First-principles data

Q: What does MACE-MPA-0 (machine-learned potential) give for tetragonal Ti-Ni-Al compound TiNiAl2 (I4/mmm)?
A: The cell volume per atom is 13.8 Å³ per atom.

Q: What does r2SCAN meta-GGA give for monoclinic ordered Mg0.25Zn0.75O (Pm)?
A: The cell volume per atom is 11.8 Å³ per atom.